Crystal, System, Theory, Remark, "Shortest nitrogen–hydrogen distance, from the molecule to the surface [Å]", "Shortest hydrogen–oxygen distance, from the molecule to the surface [Å]", net Bader charge of the adsorbed molecule [e]
"methylated amorphous SiO2 (a model of SiOCH), with 2.8 Si-CH3 and 1.4 OH per nm²", "1,2,4-triazole adsorbed, 1.45 nm² cell", r2SCAN+rVV10, one patch of a glass that a learned potential made; the slab may have a lower form, 1.66, 1.86, 0.04